Task: estimate the PBE result for Al4Ni2Si3Ti (space group I4/mmm, tetragonal).
Answer: energy of formation -0.4 eV per atom

Q: What does PBE give for Fe5Rh9Sn5 (space group I-4, tetragonal)?
A: The largest atomic moment is 3.11 μB, the magnetisation is 0.73 T, the size of the spin polarisation at Fermi level is 44 % and the lead of parallel spins over the best other order is 61 meV per magnetic atom.